{"compound": "non-crystalline In-Ga oxide of metal composition In:Ga = 1:5", "system": "O atom (bonded to 3 Ga; 2.99 Å from the defect) at an O vacancy (charge +2; the missing O was bonded to 4 Ga; nearest metals Ga at 2.1 Å, Ga at 2.3 Å, Ga at 2.4 Å, Ga at 2.7 Å and Ga at 3.1 Å)", "method": "DFT (r2SCAN)", "remark": "such values missed their lab check; a learned potential made the glass; includes a lasting rearrangement of the glass", "quadrupole coupling C_Q of ¹⁷O [MHz]": 7.09, "field-gradient asymmetry η": 0.18}